DFT results

Task: estimate the ωB97M-V/C-PCM//B3LYP-D4 result for the rupture of the Si–N linkage of Si(NHSiH3)(OH)2–NHSiH3 (a molecular model of silicon nitride) by HF and H3O⁺ acting together in water (3 extra explicit H2O, [preassociated etchant] = 1 M, associative mechanism) (remark: this method missed its lab check; no saddle was found, so a constrained structure stands in for it).
Answer: Gibbs energy of the third transition state relative to the separated reactants (Si-N breaks, 25 °C) -19.4 kJ/mol